* amorphous hydrogenated silicon carbonitride (a-SiCN:H) containing 39 at.% hydrogen (Si₃₆N₂₂C₂₈H₅₄ model), reaction Si-N + H2O → Si-OH + H-N of one molecule with one Si-N bond, at one Si–N bond (1.75 Å) chosen for its low-lying transition state, where the attacked Si has 1 H and 3 N neighbors and the leaving N has 3 Si, at 113° and 122° to the bond: PBE0-D3(BJ) on r2SCAN+rVV10 geometries (remark: the glass is a bond-switching model) computed HOMO–LUMO gap at Γ of the initial molecule-free cell 5.49 eV, computed zone-center band gap of the supercell with the intact molecule next to the reaction site 5.55 eV, computed Eg (supercell, Γ, product state) 5.63 eV